[DFT-r2SCAN] Ti2As in Pnma, (001) surface, 4.1 Å film: average nearest-neighbor distance = 2.566 angstrom, z_max − z_min of the slab's atomic positions = 2.375 angstrom, minimum distance between any two atoms = 2.560 angstrom
[DFT-PBEsol] tetragonal Sc₄ZrCu₅ intermetallic in #123 (remark: without LO-TO splitting): ω_max(Γ) = 242 cm^-1